First-principles data

Within r2SCAN with spin–orbit coupling, ZrMoMn4 (F-43m) is found to have an orbital magnetic moment of manganese with spins along the b axis of 0.008 Bohr magnetons and an orbital moment per Mn atom (M ∥ c) of 0.004 Bohr magnetons.
Fe5B2P (I4/mcm) was studied in r2SCAN with spin–orbit coupling, where its orbital moment per B atom (M ∥ c) equals -0.002 Bohr magnetons, its orbital moment per P atom (M ∥ c) equals -0.003 Bohr magnetons, its orbital moment per B atom (M ∥ a) equals -0.003 Bohr magnetons and its orbital moment per P atom (M ∥ a) equals -0.001 Bohr magnetons.
Ta3Mn4Ga (P4/mmm) was studied in r2SCAN with spin–orbit coupling, where its orbital moment per Ga atom (M ∥ c) equals -0.005 Bohr magnetons and its orbital moment per Ga atom (M ∥ a) equals -0.004 Bohr magnetons.
Within r2SCAN with spin–orbit coupling, Co2C (Pnnm) is found to have an orbital moment per Co atom (M ∥ c) of 0.030 Bohr magnetons.
Ca2YNi9 (R-3m) was studied in r2SCAN with spin–orbit coupling, where its orbital moment per Y atom (M ∥ c) equals -0.004 Bohr magnetons.
Within r2SCAN with spin–orbit coupling, Fe6IrPt (P4/mmm) is found to have an orbital moment per Ir atom (M ∥ c) of 0.107 Bohr magnetons, an orbital moment per Pt atom (M ∥ c) of 0.126 Bohr magnetons, an orbital moment per Ir atom (M ∥ a) of 0.098 Bohr magnetons and an orbital moment per Pt atom (M ∥ a) of 0.116 Bohr magnetons.
MnRuAl2 (P4/mmm) was studied in r2SCAN with spin–orbit coupling, where its orbital magnetic moment of manganese with spins along the b axis equals 0.027 Bohr magnetons and its orbital moment per Mn atom (M ∥ a) equals 0.020 Bohr magnetons.
Within r2SCAN with spin–orbit coupling, NaGdMo2O8 (I-4) is found to have an orbital moment per Gd atom (M ∥ c) of 0.014 Bohr magnetons and an orbital moment per Gd atom (M ∥ a) of 0.014 Bohr magnetons.
Within r2SCAN with spin–orbit coupling, Fe2Co4Zn2C (I4/mmm) is found to have an orbital moment per Fe atom (M ∥ c) of 0.054 Bohr magnetons and an orbital moment per Fe atom (M ∥ a) of 0.050 Bohr magnetons.
Cr2Rh5Ge (Pbam) was studied in r2SCAN with spin–orbit coupling, where its orbital moment per Cr atom (M ∥ a) equals 0.006 Bohr magnetons and its orbital moment per Cr atom (M ∥ c) equals 0.013 Bohr magnetons.
Within r2SCAN with spin–orbit coupling, Sc4Co2Ni (R-3m) is found to have an orbital moment per Co atom (M ∥ a) of 0.033 Bohr magnetons, an orbital moment per Ni atom (M ∥ a) of 0.010 Bohr magnetons, a m_orb(Co) for M ∥ [0.50 1 0.12] of 0.033 Bohr magnetons and a m_orb(Ni) for M ∥ [0.50 1 0.12] of 0.011 Bohr magnetons.
Within r2SCAN with spin–orbit coupling, MnPtCu4 (C2/m) is found to have an orbital magnetic moment of manganese with spins along the b axis of 0.018 Bohr magnetons and a m_orb(Mn) for M ∥ [1 0 0.30] of 0.022 Bohr magnetons.
Within r2SCAN with spin–orbit coupling, Fe3IrPt4 (Pmma) is found to have an orbital moment per Ir atom (M ∥ c) of 0.037 Bohr magnetons and an orbital magnetic moment of iridium with spins along the b axis of 0.031 Bohr magnetons.
Within r2SCAN with spin–orbit coupling, Ta3MnFe8 (R3m) is found to have an orbital moment per Mn atom (M ∥ c) of -0.004 Bohr magnetons and an orbital moment per Mn atom (M ∥ a) of -0.006 Bohr magnetons.
Within r2SCAN with spin–orbit coupling, CoRh4Zn2Ge (P4/mmm) is found to have an orbital moment per Rh atom (M ∥ c) of 0.015 Bohr magnetons and an orbital moment per Rh atom (M ∥ a) of 0.011 Bohr magnetons.
VCoNiRh (Pmmm) was studied in r2SCAN with spin–orbit coupling, where its orbital moment per Rh atom (M ∥ a) equals 0.021 Bohr magnetons.
Mn4AuGaN2 (P-6m2) was studied in r2SCAN with spin–orbit coupling, where its orbital moment per Au atom (M ∥ a) equals 0.015 Bohr magnetons, its orbital moment per Ga atom (M ∥ a) equals -0.001 Bohr magnetons, its orbital moment per N atom (M ∥ a) equals -0.001 Bohr magnetons, its orbital magnetic moment of gold with spins along [120] equals 0.009 Bohr magnetons, its orbital magnetic moment of gallium with spins along [120] equals -0.002 Bohr magnetons and its orbital magnetic moment of nitrogen with spins along [120] equals 0.003 Bohr magnetons.
CuInCr4S8 (F-43m) was studied in r2SCAN with spin–orbit coupling, where its orbital moment per Cr atom (M ∥ c) equals -0.017 Bohr magnetons and its orbital moment per Cr atom (M ∥ a) equals -0.017 Bohr magnetons.
Within r2SCAN with spin–orbit coupling, VPt3 (Pmmn) is found to have a m_orb(V) for M ∥ [1 0 0.13] of 0.074 Bohr magnetons and a m_orb(V) for M ∥ [−0.15 0 1] of 0.078 Bohr magnetons.
MnAuZn3 (Cmcm) was studied in r2SCAN with spin–orbit coupling, where its orbital moment per Mn atom (M ∥ c) equals 0.004 Bohr magnetons and its m_orb(Mn) for M ∥ [1 −0.23 0] equals -0.004 Bohr magnetons.
Within r2SCAN with spin–orbit coupling, Nb2CoPt (P4/mmm) is found to have an orbital moment per Co atom (M ∥ c) of 0.047 Bohr magnetons, an orbital moment per Pt atom (M ∥ c) of 0.019 Bohr magnetons and an orbital moment per Pt atom (M ∥ a) of 0.011 Bohr magnetons.
HfCoRhAl (F-43m) was studied in r2SCAN with spin–orbit coupling, where its orbital moment per Rh atom (M ∥ a) equals 0.004 Bohr magnetons.
Ti4VFe (C2/m) was studied in r2SCAN with spin–orbit coupling, where its m_orb(V) for M ∥ [0.35 0 1] equals -0.020 Bohr magnetons, its m_orb(Fe) for M ∥ [0.35 0 1] equals 0.025 Bohr magnetons and its orbital magnetic moment of iron with spins along the b axis equals 0.028 Bohr magnetons.
Within r2SCAN with spin–orbit coupling, Co2Ni3Pt2 (C2/m) is found to have a m_orb(Co) for M ∥ [1 0 −0.44] of 0.069 Bohr magnetons, a m_orb(Pt) for M ∥ [1 0 −0.44] of 0.086 Bohr magnetons, an orbital magnetic moment of cobalt with spins along the b axis of 0.077 Bohr magnetons and an orbital magnetic moment of platinum with spins along the b axis of 0.101 Bohr magnetons.